Compound & Case & Method & Remark & Result \\
\hline
intermediate in the aqueous cleavage of the Si-N bond of Si(NHSiH3)(NH2)2-NH2 (a cluster model of silicon nitride) by F⁻ with NH4⁺ & 3 further explicit waters, etchant at 1 mol/L, its parts already together, associative path; at this point: adduct & B3LYP-D4/C-PCM & - & Si–N distance to the leaving group 1.999 Å; new Si–F bond length 1.728 Å; angle θ between the newly formed bond and the bond to the leaving group (LG) 179 deg \\
germanium (space group Fd-3m) substitutionally doped with beryllium to 6.8×10²⁰ atoms/cm³ (1.56 atomic percent) & neutral dopants in a periodic supercell, undoped r2SCAN lattice parameters, without SOC, CBM taken at L & LAK on r²SCAN geometries & the same calculation in HSE06 missed its lab check & computed hole-induced band gap change in the pristine host (jellium model, equal carrier density) 0.007 eV; optical band gap widening (undoped host, same hole concentration, jellium background) 0.859 eV; m*_opt (undoped host + jellium, same hole concentration) 0.329 m_e; bare plasma energy of the undoped host with the same number of holes in jellium 2.39 eV \\
hafnium at the coincidence-lattice interface of copper (111) with the tantalum-terminated (0001) face of WC-type TaN & most stable interstitial site that displaces no host atom, one solute atom per 0.66 nm², matched at 4:3 surface cells, rotated by 30°, TaN strained by -0.6% and -0.6% & r²SCAN & not checked against measurements; an idealized interface, with no sites tried inside the TaN & E_seg relative to a substitutional site in bulk Cu (negative if bound) 1.22 eV \\
(101) surface of α-cristobalite SiO2 with 4.9 Q³ silanols/nm² & gain peak (mostly the symmetric C-H stretch of CH3 bonded to Al) in the infrared difference spectrum (after less before, reacting groups only, field normal to the surface, 20 cm-1 line width) of the step O-SiMe3* + [AlMe2(OiPr)]2 → O-Al2Me3(OiPr)2* + SiMe4 (earlier: SiMe3(NMe2) binds at O-H and loses NMe2 as HNMe2), A_cell = 1.6 nm² & r²SCAN+rVV10 & such values missed their lab check in r2SCAN+rVV10; the product may have lower forms & vibrational frequency in the harmonic approximation 2992 1/cm \\